Computed values

When Hf_W with an adjacent Se vacancy in freestanding single-layer 2H-WSe2 is calculated with rev-vdW-DF2 (remark: a lower bound, as the guest's own compounds aren't counted; not checked against measurements), the neutral-state formation energy at W-rich chemical potentials, with hexagonal close-packed hafnium as the Hf source is 1.05 eV and the neutral-state formation energy at Se-rich chemical potentials, with hexagonal close-packed hafnium as the Hf source is 0.31 eV.
We ran rev-vdW-DF2 on Ta on Mo's site beside O on S's site in free-standing monolayer 2H-MoS2 (remark: a lower bound, as the guest's own compounds aren't counted; not checked against measurements) and found that its neutral defect formation energy under Mo-rich conditions (Ta referenced to bcc Ta, O to O2 gas) is -3.24 eV and its neutral defect formation energy under S-rich conditions (Ta referenced to bcc Ta, O to O2 gas) is -4.58 eV.
We ran DFT-HSE06 on an adatom of O on free-standing monolayer InSe (remark: the same atoms are lower as another defect; not checked against measurements) and found that its defect formation energy in the neutral charge state, with the chemical potential set by O2 gas is 0.11 eV.
We ran r²SCAN+rVV10 on ZrNCl (β form, freestanding monolayer) with Cl in place of one N atom (remark: depends on the cell's size; a carrier spreads over the cell; the same atoms are lower as another defect; not checked against measurements) and found that its formation energy when neutral (from Cl2 gas and N2 gas) is 3.48 eV.
When Na on Sn's site in free-standing monolayer 1T-SnS2 is calculated with r²SCAN+rVV10 (remark: the same atoms are lower as another defect; not checked against measurements), the formation energy of the uncharged defect relative to body-centred cubic sodium and alpha-tin is 2.18 eV.
When Sn on Se's site in free-standing monolayer 2H-MoSe2 is calculated with r²SCAN+rVV10 (remark: a lower bound, as the guest's own compounds aren't counted; not checked against measurements), the neutral defect formation energy under Mo-rich conditions, with μ_Sn referenced to α-Sn is 1.76 eV and the neutral defect formation energy under Se-rich conditions, with μ_Sn referenced to α-Sn is 2.79 eV.
We ran r²SCAN+rVV10 on As_S point defect in suspended monolayer 2H-WS2 (remark: a lower bound, as the guest's own compounds aren't counted; not checked against measurements) and found that its W-rich formation energy for charge state q = 0, with arsenic supplied from solid As is 1.10 eV and its S-rich formation energy for charge state q = 0, with arsenic supplied from solid As is 2.37 eV.
We ran DFT-HSE06 on the in-layer Mo interstitial defect in free-standing ML 2H-MoTe2 (remark: not checked against measurements) and found that its neutral defect formation energy referenced to bcc Mo is 1.90 eV, its formation energy of the neutral defect under Mo-rich conditions is 1.90 eV and its formation energy of the neutral defect under Te-rich conditions is 2.90 eV.
We ran r²SCAN+rVV10 on an adatom of I on free-standing monolayer h-BN (remark: not checked against measurements) and found that its neutral defect formation energy relative to bulk I is 1.06 eV.
We ran rev-vdW-DF2 on Br on S's site in free-standing monolayer 1T-PtS2 (remark: a lower bound, as the guest's own compounds aren't counted; not checked against measurements) and found that its Pt-rich formation energy for charge state q = 0, with bromine supplied from solid Br is 0.49 eV and its S-rich formation energy for charge state q = 0, with bromine supplied from solid Br is 0.98 eV.
We ran rev-vdW-DF2 on P-for-S substitution in a freestanding monolayer of GaS (remark: not checked against measurements) and found that its formation energy when neutral (from black P and α-S) is 1.98 eV.
We ran rev-vdW-DF2 on substitutional defect La_Pt in an unsupported 1T-PtSe2 sheet one monolayer thick (remark: not checked against measurements) and found that its formation energy when neutral (from double-hcp La and fcc Pt) is -2.65 eV.
When free-standing single layer of 1T-ZrS2 with one S atom missing is calculated with r²SCAN+rVV10 (remark: depends on the cell's size; not checked against measurements), the neutral-defect formation energy with μ_S from α-S is 3.30 eV, the formation energy of the neutral defect under Zr-rich conditions is 0.70 eV and the formation energy of the neutral defect under S-rich conditions is 3.30 eV.
We ran rev-vdW-DF2 on P on Se's site in free-standing monolayer WSSe (Janus 2H) (remark: a carrier spreads over the cell; not checked against measurements) and found that its formation energy when neutral (from black P and solid Se) is 1.36 eV.